Computed values

r2SCAN+rVV10 gives Si₃S₄ [P2₁2₁2₁, no. 19] a D_calc of 2.06 g/cm^3, a decomposition energy (negative if stable) of 33 meV/atom and an E_coh of 4.43 eV/atom.

r2SCAN predicts that the (110) face of Bi₈Ba₂₁Br₁₈ [Fm-3m, no. 225] (remark: may be polar) has a surface energy γ of 0.4 J m⁻².

r2SCAN gives Sc₂LaGe₃ [P-1, no. 2] an enthalpy of formation of -0.9 eV/atom.

r2SCAN+U+rVV10 gives SnMn₂SiO₆ [Pnma, no. 62] a D_calc of 4.94 g/cm^3 and a decomposition energy (negative if stable) of 94 meV/atom.

r2SCAN+rVV10 gives CsBi5Co6O17 [C2] a net magnetization of 0.0 μ_B/atom.

r2SCAN predicts that Sr2In3N2 [Cmcm] has a net magnetization of 0.0 μ_B/atom.

r2SCAN+rVV10 gives NiAg₄Te₄ [P2₁/c, no. 14] a theoretical Eg of 0.0 eV.

r2SCAN gives Sn₂CrHf [Immm, no. 71] a D_calc of 9.49 g/cm^3, a decomposition energy (negative if stable) of 70 meV/atom, an E_coh of 4.22 eV/atom and an electronic DOS g(EF) of 0.38 per eV per atom.

PBEsol+DMFT at 600 K with J = 0.85 eV, paramagnetic predicts that Nb₆CrO₄ [I4mm, no. 107] (j: 0.85, double counting: following, bands: pbesol, kelvin: 600) has an Eg (DMFT, paramagnetic) of 0.0 eV, a m*/m_band (DMFT) of 1.50, a DMFT electronic specific heat coefficient per formula unit of 17.8 mJ/(mol K²), a largest long-lived local moment along one axis in paramagnetic DMFT of 1.13 μ_B and a highest DMFT-calculated instantaneous local moment along the quantization axis of 2.46 μ_B.

PBEsol gives Tc₄WTaZr₄C₅ [Pma2, no. 28] a modulus of rigidity of 133.8 GPa and a tensile modulus of 345 GPa.

r2SCAN+U+rVV10 gives the (11-20) face of MnRb₄Cl₆ [R-3c, no. 167] an E_vac − E_VBM of 5.3 eV.

r2SCAN predicts that the (105) surface of Ti3W5Ru2 [P4/mmm] has a surface energy γ of 3.1 J m⁻².

derived from the RPA on formation and cohesion (on r2SCAN's orbitals) gives Sc₃S₄ [C2/m, no. 12] a RPA heat of formation per unit mass of 5.462 kJ/g.

r2SCAN gives CuPd₂Ni₂ [I4/mmm, no. 139] a site magnetic moment (max.) of 0.89 μ_B, a μ_0M_s of 0.36 T, an absolute DOS spin polarization at EF of 46 % and an energy change from FM to the most stable non-FM ordering of 4.9 meV per magnetic atom.

PET-MAD, harmonic, on a structure that the potential relaxed and DFT didn't predicts that ZnGeO₂ [Pca2₁, no. 29] has a minimum optical mode frequency at Γ from a machine-learning force field (MLFF, imaginary modes negative) of 67 cm-1, a MLIP highest zone-center phonon frequency without the non-analytical correction of 732 cm-1, a lowest vibrational wavenumber among modes that double the unit cell (machine-learned force field, negative when imaginary) of 45 cm-1, a frequency of the most unstable phonon mode with a machine-learned interatomic potential (negative, or 0 if all modes are stable) of 0 cm-1, a maximum phonon frequency (machine-learning potential) of 737 cm-1 and a mean phonon frequency ⟨ω⟩ (MLIP) of 323 cm-1.

HSE06 gives iron(II) oxide [P4₂/mmc, no. 131] a net magnetization of 0.0 μ_B/atom.